According to PET-OMAD-S (machine-learned potential), Zn2SeTe (R-3m) (remark: without LO-TO splitting) has a highest phonon wavenumber at q = 0 (without LO–TO splitting) of 150 cm⁻¹.

According to LDA, Mn3Pd3AsP2 (P-6) has a D(E) averaged from about 0.2 eV below to about 0.2 eV above E_F of 0.819 states/eV per atom, a spin polarization around the Fermi energy of -26.36 % and a largest local spin magnetic moment μ_spin of 3.014 μB.

At the r²SCAN level, MgAg2 (Immm) (uniaxial [001] strain of -2.25%) shows an atomic volume of 18 Å^3/atom.

According to PBE0, In2GaP3 (Cm) (ordered Cm structure) (remark: doubtful: it includes the strain energy of another functional's geometry) has an E − E(Imm2 ordering) of 7.946 meV/atom.

In experiments on TaN (P-6m2), a = 2.933, c = 2.864 Å (WC type, formed under pressure). In experiments on TaN (hexagonal), the density is 14.35 g/cm³ (X-ray). According to LDA, tantalum(III) nitride (P-6m2) has a density of 15.52 g cm⁻³, a mean nearest-neighbour (NN) spacing of 2.202 Å, a lattice constant a of 2.907 Å, a c-axis lattice parameter of 2.852 Å and a shortest Ta nearest-neighbor distance of 2.202 Å.

According to MACE-MPA-0 (machine-learned potential), ordered CoGe0.25Si0.75 (R3) (ε = +1.5% along [0001], all other strain components zero) has a total energy per atom referenced to zero strain of 2.957 meV/atom and a longitudinal stress in uniaxial tension (+) or compression (−) of 5.536 GPa.

According to SevenNet-l3i5 (machine-learned potential), TiMoAl2 (Pmmm) (at p = 3 GPa) has an atomic volume of 15 Å^3/atom.

At the PBEsol level, YSc2In2N5 (R-3m) shows a hole effective mass (harmonic mean over directions) of 0.413 m0.

At the r²SCAN level, RbN2 (I4/mmm) (in the CsN2 lattice) shows a lowest ω_opt(Γ) (< 0 if imaginary) of 114.4 cm⁻¹.

At the PBE level, Cu2Al3 (P-3m1) ((0001) plane strained biaxially by +1.6%) (remark: without LO-TO splitting) shows a highest phonon wavenumber at q = 0 (without LO–TO splitting) of 342 cm⁻¹.

At the PET-MAD-S 1.6 (machine-learned potential) level, PtPdAu2 (P2/m) (-1.5% uniaxial strain along [100]) shows an atomic volume of 16 Å^3/atom.

At the WC level, PtPd2 (Cmmm) shows an E − E(I4/mmm ordering) of -5.401 meV/atom.

At the LDA level, PdCoTe2Se2 (P2/m) shows a D(E) averaged from about 0.2 eV below to about 0.2 eV above E_F of 0.393 states/eV per atom.

According to PBEsol, Ga2AlSbAs2 (Pm) has a calculated direct gap E_g,dir of 0.155 eV.

At the PBEsol level, BaCdAsF (P4/nmm) (+3% uniaxial strain along [001]) shows a hole effective mass (harmonic mean over directions) of 0.341 m0, a total energy per atom referenced to zero strain of 2.540 meV/atom and a longitudinal stress in uniaxial tension (+) or compression (−) of 1.330 GPa.

At the PBEsol level, Mn6ZnInC2 (P4/mmm) shows a density of 7.934 g cm⁻³, a mean nearest-neighbour (NN) spacing of 2.061 Å, a lattice constant a of 3.829 Å, a c-axis lattice parameter of 7.622 Å and a mean bond length between the In site and its 12 nearest neighbours of 2.754 Å.